Calculated properties

MgZrPdZn (F-43m)
functional: WC
remark: doubtful: it includes the strain energy of another functional's geometry
energy of formation: -0.52 eV/atom

CoRu3 (P63/mmc), (10-10)-oriented surface, 9.1-Å-thick slab
functional: PBEsol
mean distance to the nearest neighbour: 2.537 Å
distance between the film's outermost nuclei: 7.437 Å
shortest distance between two atoms: 2.520 Å